Q: What does B3LYP-D4/C-PCM give for the transition state in the aqueous oxidation of the Ge-Ge bond of GeH2(GeH3)-GeH3 (a cluster model of germanium) by peracetic acid with HF (3 further explicit waters, etchant at 1 mol/L, its parts already together, one-step oxidation; at this point: 2 Ge-O bonds form, Ge-Ge breaks, O-O breaks and H transfer)?
A: The Ge(central)–Ge(leaving) bond length is 2.578 Å, the magnitude of the imaginary vibrational frequency is 499 1/cm, the length of the partially formed Ge-O bond is 2.401 Å and the forming bond–leaving group bond angle is 60 deg.

Q: What does B3LYP-D4/C-PCM give for the intermediate in the aqueous cleavage of the Ge-Ge bond of GeH3-GeH3 (a cluster model of germanium) by water (3 further explicit waters, in pure water, direct path with no adduct; at this point: with the bond broken and a new group on the center)?
A: The Ge(central)–Ge(leaving) bond length is 4.256 Å, the length of the new Ge-O bond is 1.885 Å and the angle of the new bond relative to the bond to the leaving group is 42 deg.

Task: estimate the ωB97X-D3(BJ) result for gaseous Ge2⁻ (doublet, anion of: digermanium).
Answer: d(Ge–Ge) 2.250 Å

Q: What does B3LYP-D4/C-PCM give for the first intermediate in the aqueous cleavage of the Ge-Ge bond of Ge(GeH3)(OH)2-GeH3 (a cluster model of germanium) by H2F3⁻ (3 further explicit waters, etchant at 1 mol/L, associative path; at this point: adduct)?
A: The Ge(central)–Ge(leaving) bond length is 2.439 Å, the length of the new Ge-F bond is 2.031 Å and the angle of the new bond relative to the bond to the leaving group is 87 deg.

Task: estimate the B3LYP-D4/C-PCM result for the second transition state in the aqueous cleavage of the Ge-Ge bond of Ge(OGeH3)3-GeH3 (a cluster model of germanium under its native oxide) by OH⁻ (3 further explicit waters, etchant at 1 mol/L, associative path; at this point: Ge-Ge breaks).
Answer: Ge(central)–Ge(leaving) bond length 3.285 Å and magnitude of the imaginary vibrational frequency 102 1/cm

Q: What does B3LYP-D4/C-PCM give for the second intermediate in the aqueous cleavage of the Ge-Ge bond of Ge(GeH3)(OH)2-GeH3 (a cluster model of germanium) by HF with H3O⁺ (3 further explicit waters, etchant at 1 mol/L, its parts already together, associative path; at this point: with the bond broken and a new group on the center)?
A: The Ge(central)–Ge(leaving) bond length is 4.289 Å, the length of the new Ge-F bond is 1.803 Å and the angle of the new bond relative to the bond to the leaving group is 137 deg.

Q: What does B3LYP-D4/C-PCM give for the intermediate in the aqueous oxidation of the Ge-Ge bond of GeHF2-GeH3 (a cluster model of germanium) by HO2⁻ (3 further explicit waters, etchant at 1 mol/L, multistep oxidation; at this point: adduct)?
A: The Ge(central)–Ge(leaving) bond length is 2.431 Å, the length of the new Ge-O bond is 1.888 Å and the angle of the new bond relative to the bond to the leaving group is 115 deg.

Q: What does B3LYP-D4/C-PCM give for the second transition state in the aqueous cleavage of the Ge-Ge bond of Ge(GeH3)2(OH)-GeH3 (a cluster model of germanium) by HF (3 further explicit waters, etchant at 1 mol/L, direct path with no adduct; at this point: H transfer)?
A: The Ge(central)–Ge(leaving) bond length is 4.662 Å and the magnitude of the imaginary vibrational frequency is 713 1/cm.

Task: estimate the B3LYP-D4/C-PCM result for the intermediate in the aqueous oxidation of the Ge-Ge bond of GeH2F-GeH3 (a cluster model of germanium) by HO2⁻ (3 further explicit waters, etchant at 1 mol/L, multistep oxidation; at this point: adduct).
Answer: Ge(central)–Ge(leaving) bond length 2.437 Å, length of the new Ge-O bond 2.022 Å and angle of the new bond relative to the bond to the leaving group 97 deg

Task: estimate the B3LYP-D4/C-PCM result for the second transition state in the aqueous cleavage of the Ge-Ge bond of GeF3-GeH3 (a cluster model of germanium) by water (3 further explicit waters, in pure water, associative path; at this point: Ge-O forms).
Answer: Ge(central)–Ge(leaving) bond length 2.442 Å, magnitude of the imaginary vibrational frequency 42 1/cm, length of the partially formed Ge-O bond 2.561 Å and forming bond–leaving group bond angle 81 deg

Task: estimate the B3LYP-D4/C-PCM result for the intermediate in the aqueous oxidation of the Ge-Ge bond of Ge(GeH3)(OH)2-GeH3 (a cluster model of germanium) by ClO⁻ (3 further explicit waters, etchant at 1 mol/L, multistep oxidation; at this point: adduct).
Answer: Ge(central)–Ge(leaving) bond length 2.459 Å

Q: What does B3LYP-D4/C-PCM give for the intermediate in the aqueous cleavage of the Ge-Ge bond of GeH(GeH3)(OH)-GeH3 (a cluster model of germanium) by HF2⁻ (3 further explicit waters, etchant at 1 mol/L, direct path with no adduct; at this point: with the bond broken and a new group on the center)?
A: The Ge(central)–Ge(leaving) bond length is 3.926 Å, the length of the new Ge-F bond is 1.817 Å and the angle of the new bond relative to the bond to the leaving group is 147 deg.

Q: What does B3LYP-D4/C-PCM give for the first transition state in the aqueous cleavage of the Ge-Ge bond of Ge(GeH3)(OH)2-GeH3 (a cluster model of germanium) by H2F3⁻ (3 further explicit waters, etchant at 1 mol/L, associative path; at this point: Ge-F forms)?
A: The Ge(central)–Ge(leaving) bond length is 2.438 Å, the magnitude of the imaginary vibrational frequency is 70 1/cm, the length of the partially formed Ge-F bond is 2.648 Å and the forming bond–leaving group bond angle is 83 deg.

Q: What does B3LYP-D4/C-PCM give for the second transition state in the aqueous oxidation of the Ge-Ge bond of Ge(GeH3)2F-GeH3 (a cluster model of germanium) by HO2⁻ (3 further explicit waters, etchant at 1 mol/L, multistep oxidation; at this point: Ge-O forms, Ge-Ge breaks and O-O breaks)?
A: The Ge(central)–Ge(leaving) bond length is 2.622 Å and the magnitude of the imaginary vibrational frequency is 481 1/cm.

Q: What does B3LYP-D4/C-PCM give for the first transition state in the aqueous oxidation of the Ge-Ge bond of GeH2F-GeH3 (a cluster model of germanium) by peracetic acid (3 further explicit waters, etchant at 1 mol/L, multistep oxidation; at this point: Ge-O forms and 2 H transfers)?
A: The Ge(central)–Ge(leaving) bond length is 2.438 Å, the magnitude of the imaginary vibrational frequency is 388 1/cm, the length of the partially formed Ge-O bond is 2.174 Å and the forming bond–leaving group bond angle is 86 deg.

Task: estimate the B3LYP-D4/C-PCM result for the first transition state in the aqueous cleavage of the Ge-Ge bond of Ge(OH)3-GeH3 (a cluster model of germanium) by HF (3 further explicit waters, etchant at 1 mol/L, associative path; at this point: Ge-F forms and H transfer).
Answer: Ge(central)–Ge(leaving) bond length 2.430 Å, magnitude of the imaginary vibrational frequency 127 1/cm, length of the partially formed Ge-F bond 2.371 Å and forming bond–leaving group bond angle 76 deg

Task: estimate the B3LYP-D4/C-PCM result for the second transition state in the aqueous oxidation of the Ge-Ge bond of GeH2(OH)-GeH3 (a cluster model of germanium) by H2O2 (3 further explicit waters, etchant at 1 mol/L, multistep oxidation; at this point: Ge-O forms, Ge-Ge breaks and O-O breaks).
Answer: Ge(central)–Ge(leaving) bond length 2.538 Å and magnitude of the imaginary vibrational frequency 486 1/cm